{"formula": "tetragonal Hf2CoIr", "sg": "P4/mmm", "xc": "r2SCAN", "Co spin moment magnitude (with SOC) [μB]": 1.63, "Ir spin moment magnitude (with SOC) [μB]": 0.20, "total spin moment (SOC included) [μB per formula unit]": 0.17}
{"formula": "tetragonal BiMg30FeO32", "sg": "P4/mmm", "xc": "r²SCAN+U", "Fe spin moment magnitude (with SOC) [μB]": 2.69, "total spin moment (SOC included) [μB per formula unit]": 3.00}
{"formula": "MnIn2SnO6", "sg": "R3", "xc": "r²SCAN+U", "Mn spin moment magnitude (with SOC) [μB]": 4.20}
{"formula": "Cs2U2PuTe6", "sg": "C2/m", "xc": "r²SCAN+rVV10", "U spin moment magnitude (with SOC) [μB]": 2.35, "Pu spin moment magnitude (with SOC) [μB]": 4.78, "total spin moment (SOC included) [μB per formula unit]": 9.65}
{"formula": "trigonal Li2PuF6", "sg": "P-31m", "xc": "r²SCAN+U", "Pu spin moment magnitude (with SOC) [μB]": 3.36, "total spin moment (SOC included) [μB per formula unit]": 3.84}
{"formula": "triclinic Cu2MnPaO6", "sg": "P1", "xc": "r²SCAN+U", "Cu spin moment magnitude (with SOC) [μB]": 0.60, "Mn spin moment magnitude (with SOC) [μB]": 3.33}
{"formula": "tetragonal VW2Cr3", "sg": "P4/mmm", "xc": "r2SCAN", "V spin moment magnitude (with SOC) [μB]": 0.99, "W spin moment magnitude (with SOC) [μB]": 0.30, "total spin moment (SOC included) [μB per formula unit]": 0.90}
{"formula": "Rh2Pd2Pt3", "sg": "C2/m", "xc": "r2SCAN", "Rh spin moment magnitude (with SOC) [μB]": 0.82, "Pd spin moment magnitude (with SOC) [μB]": 0.31, "Pt spin moment magnitude (with SOC) [μB]": 0.30, "total spin moment (SOC included) [μB per formula unit]": 3.07}